Q: What does PBE give for the TiN/AlN/GaN heterostructure under −1% strain with seven AlN monolayers and In in monolayer 4 of the channel (remark: planes in order from the GaN)?
A: The buckling height of the least buckled nitride plane is 0.59 angstrom.